Simulation summary

| compound | case | method | remark | result |
|---|---|---|---|---|
| α-cristobalite SiO2(101) with 4.9 single silanols per nm² | etch step (*O)3SiCl + Cl2(g) → (*O)2SiCl2 + *OCl (Cl2 breaking the Si-O back bond), 1.63 nm² cell | HSE06-D3(BJ)//r2SCAN+rVV10 with a CCSD(T) cluster correction | not checked against measurements | adsorption energy before reaction (negative if bound) -0.35 eV; reaction energy (from the separated reactants to the product) 2.23 eV |
| non-crystalline SiC hydrogenated to 42 at.% H (cell formula Si40C44H60) | reaction Si-CH3 + H2O → Si-OH + CH4 of one molecule with one Si-CH3 bond, at one 1.85 Å bond picked for a low transition state, with the attacked Si bonded to 4 C, and the leaving C to 3 H and 1 Si at angles of 105°, 111° and 116° to the bond, in the product | r2SCAN+rVV10 | the glass is a bond-switching model | distance from the attacked Si to the molecule's O 1.66 Å |
| gaseous NbF2Cl3⁻ | doublet, anion of: trichlorodifluoroniobium | ωB97X-D3(BJ) | - | largest Cl-Nb-F angle 114 degrees; F-Nb-F angle 133 degrees |
| gaseous PhCF3 | name: trifluoromethylbenzene | ωB97M-V//ωB97X-D3(BJ) | - | C 2p share of the orbital emptied by vertical ionization 98 %; root-mean-square radius of the orbital emptied by vertical ionization 1.8 Å |
| zinc-blende boron phosphide | Zn atom occupying a B lattice site | r2SCAN | this charge state isn't settled | local moment on the Zn atom (charge 0, in its PAW sphere) 0.09 μB |
| gas-phase reaction OsCp2 + HF → OsCpF + CpH | - | r2SCAN-D4//PBE0-D3(BJ) | not checked against measurements | reaction enthalpy at 298 K 226.3 kJ/mol |
| pristine surface of amorphous InGaZnO4 | surface In atom (bonded to 4 O, and to Cl of the adsorbate; 1.1 Å below the adsorbate-free surface's top heavy atom) beside intact adsorbed GaCl3, at a coverage of 0.86/nm² | r2SCAN ΔSCF on r2SCAN+rVV10 geometries | its lab check passed, but had no case like this; one small patch, and a learned potential made the glass; partly dissociated, with a bond stretched by over 18%; its calibration, in a metal, may not carry over | core-level In 3d5/2 binding energy (from the vacuum level of the adsorbate-free surface, calibrated to one measured line) 450.47 eV |
| one Rh atom on free-standing monolayer 1H-MoS2 with O in place of one S of the upper face | where it lands from below | r2SCAN+rVV10 | - | Bader charge of Rh 0.28 e; Hirshfeld moment of Rh 0.65 μB; net spin moment 1 μB; shortest Rh-S distance 2.25 Å; shortest Rh-Mo distance 2.73 Å |
| pre-reactive complex for gas-phase ligand exchange between NbI5 and BH3 to form NbHI4 and BH2I | spin multiplicity 1 | PBE0-D3(BJ)//ωB97X-D3(BJ) | not checked against measurements | enthalpy at 298 K relative to the separated reactants -41.3 kJ/mol |
| gas-phase dissociation nPrSH⁺ → nPr⁺ (rearranged) + SH | parent molecule: 1-propanethiol | ωB97M-V//ωB97X-D3(BJ) | not checked against measurements | dissociation energy at 0 K 1.16 eV |
| In-Ga-Zn oxide (amorphous, 5:1:6 metal atomic ratio) | O atom (bonded to 1 In, 1 Ga and 2 Zn at 1.85 to 2.11 Å), defect-free quenched configuration #4 | LAK on r2SCAN geometries | such values missed their lab check; a learned potential made the glass | quadrupole coupling C_Q of ¹⁷O 2.77 MHz |
| Mo(cyclo[C(CHCH3)CHCHCHCHCH])(PhEt) adsorbed on Mo(321) | PhEt: ethylbenzene | RPBE//rev-vdW-DF2 | the same calculation in rev-vdW-DF2 missed its lab check; close to its periodic image, so may depend on the cell's size | formation energy (against Mo(s), CH4(g) and H2(g)) 16.50 eV |
| (-111) face of β-ZrF4 | ligand transfer F* + BCl3 → Cl* + BFCl2, which hands Cl to a top Zr atom (originally bonded to 6 F), periodic surface cell, 1.80 nm² in area | ωB97M-V//r2SCAN+rVV10 | not checked against measurements | adsorption energy before reaction (negative if bound) -0.54 eV; reaction energy (from the separated reactants to the separated products) -0.32 eV; reaction energy (from the separated reactants to the adsorbed products, before desorption) -0.76 eV; desorption energy of the gaseous product 0.44 eV |
| clean c-TaN(100) with a distorted structure | Si atom (in SiH2; bonded to 2 H, and to N and 2 Ta of the surface) of reacted trisilylamine (split into SiH2 (on N and Ta), 3 × H (on Ta) and H4NSi2 (on N and Ta)), at a coverage of 0.65/nm² | PBEsol ΔSCF on r2SCAN+rVV10 geometries | not checked against measurements; the thin slab distorts; the surface is metastable, as it has a lower form; the slab is probably too thin, so it may be 0.4 eV off; other products may be lower | core-level Si 2p3/2 binding-energy shift (relative to Si bonded to 3 H and N in gaseous SiH3(NSi2H6), after adding the adsorbate-free surface's work function) -3.28 eV |
| tetragonal Hf0.5Zr0.5O2 (P42/nmc) whose cation sites are 6.25% Ga and 6.25% Sc and whose O sites are 3.12% vacant for charge compensation | unstressed, disorder represented by a single Hf14Zr14Ga2Sc2O62 quasirandom cell | HSE06 on r2SCAN+rVV10 geometries | the same calculation in r2SCAN+rVV10 missed its lab check; a more distorted form of the stress-free polar phase is lower | energy relative to the polar Pca21 phase -13.3 meV per formula unit |
| Ca-doped polar orthorhombic ZrO2 (Pca2₁) with Ca on 3.12% of cation sites and charge-compensating vacancies on 1.56% of O sites | biaxially strained (-2%) (001) film, single Zr31CaO63 SQS, coherent polarization reversal, O-crossing path through Pbcm (cation planes traversed) | PBEsol | the same calculation in r2SCAN+rVV10 missed its lab check; real films switch at far lower fields | intrinsic coercive field from the path's steepest slope (forward) 17.5 MV/cm; intrinsic coercive field from the path's steepest slope (backward) 18.2 MV/cm |